DFT results

formula	symmetry	system	theory	result	lab value
Ni2AuInSb	No. 156	-	WC	volume 17.0 Å³ per atom	-
tungsten(VI) oxide (WO3)	No. 113	+0.5% uniaxial deformation along [110]	DFT-r2SCAN	calculated smallest direct gap 1.687 eV	unstrained WO3 (P21/c): smallest direct gap 3.5 eV (direct optical gap, photoelectrochemical)
ZrSnSe4	-	2D sheet, cell parameters taken from ZrSnS4	DFT (LDA)	density of states within about 0.2 eV of the Fermi level 0.206 states/eV per atom	-
ordered Si0.5Ge0.5	No. 8	-	DFT-PBE	volume 22.0 Å³ per atom	-